We ran r2SCAN meta-GGA on the recoil ejection of Cl from the surface of Si(111):Cl (1 Cl on each outermost Si) (kick 25° from the outward normal at a random open azimuth to the Cl atom, which has 1 Cl-Si bond to the surface and is outermost, 1.15 nm² cell at 0 K) and found that its bond length d_Cl–Si to the substrate before the impulse is 2.06 angstrom and its pre-kick Bader charge of the kicked Cl is -0.72 e.